Simulation summary

Task: estimate the LDA result for NaBaCdSb (F-43m) (remark: without LO-TO splitting).
Answer: highest-frequency Γ mode without LO–TO splitting 128 cm⁻¹

Task: estimate the HSE06 result for LiHfRhGe (F-43m, #216).
Answer: calculated VBM–CBM gap 2.07 eV

Q: What does GGA-PBEsol give for Ba2CoAuN (P4/mmm, #123)?
A: The N(E) within ~0.2 eV of EF is 0.456 states/eV per atom.

Q: What does rVV10 give for TaNbSe (I4mm, #107)?
A: The N(E) within ~0.4 eV of EF is 0.636 states/eV per atom and the energy difference ΔE with respect to the P4mm arrangement having 54% dissimilar-atom pairs is -15.62 meV per atom.